| compound | symmetry | method | result |
|---|---|---|---|
| Hf2PtCu | P21/m | r²SCAN | D_calc 14.40 g/cm³; ΔE vs. competing phases 3 meV atom⁻¹; E_coh 6.31 eV per atom; total DOS at the Fermi energy 0.56 per eV per atom |
| tetragonal O6 Pb1 Sn1 Ti2 | P4mm, tetragonal | r²SCAN | D_calc 6.43 g/cm³; ΔE vs. competing phases 52 meV atom⁻¹; E_coh 5.76 eV per atom |